According to r²SCAN+rVV10 on rev-vdW-DF2 geometries, an ordered monolayer of the alkyne C12H5F17 (R-C≡CH → RCC* + ½ H2, R = 1H,1H,2H,2H-perfluorodecyl) on bare (110)-oriented molybdenum surface (remark: not checked against measurements; a small difference, which magnifies errors) has a reaction energy per added molecule (on going from 2.38 to 2.86 per nm², negative if favourable) of -4.2 eV and a reaction energy per added molecule (on going from 2.86 to 3.58 per nm², negative if favourable) of -4.9 eV.